DFT-PBE run on chalcopyrite BeSiN2 (I-42d), (110) surface, 8.6 Å film finished: electron affinity (EA) = 3.51 eV
DFT-PBEsol run on Eu3Zn6AsP5 (P31m) finished: E_form = -0.75 eV atom⁻¹
HSE06@PBE run on ordered Sn0.5Ge0.5Te(010) (Cm), film 8.6 angstroms in thickness finished: computed E_gap = 1.09 eV
DFT-HSE06 run on ordered MoS0.5Se0.75Te0.75 (P3m1), neutral Va_{Te} (site 2 of 3), supercell of 36 atoms finished: computed largest energy gap near the Fermi level = 0.281 eV, computed HOMO-LUMO gap = 0.281 eV
DFT-PBEsol run on NiAs-type PtSn, Ni_{Pt}, 1 of 16 replaced finished: lattice parameter along the a axis = 4.115 Å, lattice constant c = 5.417 Å, average nearest-neighbor distance at the 8-coordinate dopant site = 2.664 Å, relative variation of the volume per atom = -0.894 %
DFT-PBE run on SrCaHf2O4F4 (Pm) finished: energy of mixing ΔE_mix (reference states: CaHfO2F2 and SrHfO2F2, both in space group R3m) = 2.111 meV/atom
PET-OMat-S (machine-learned potential) run on IrCu3Al5 (Imm2) finished: softest optical mode frequency at q = 0 (negative if unstable) = 80.09 cm^-1
PBE+D3(BJ) run on Sn2ZnO3 (P21/m), sheet, 2 monolayers finished: electron affinity (EA) = 3.29 eV